{"formula": "AgRuW2", "sg": "P4/mmm, no. 123", "xc": "GGA-PBEsol", "volume [Å^3/atom]": 15.0}
{"formula": "Al4IrNiLu2", "sg": "Amm2, no. 38", "case": "1/1 SL", "xc": "SG4", "DOS within ~0.4 eV of E_F [states/eV per atom]": 0.490}
{"formula": "ZnCoSc", "sg": "Imma, no. 74", "xc": "GGA-PBEsol", "volume [Å^3/atom]": 14.3}
{"formula": "NiPtPdTa", "sg": "P4/nmm, no. 129", "case": "1/1 SL", "xc": "EAM (force field)", "remark": "doubtful: it relaxed to a cell whose proportions differ from the given one's by over 8%", "G_H [GPa]": 41.30, "E_Hill [GPa]": 116.2, "Poisson's ratio (Voigt–Reuss–Hill average)": 0.407}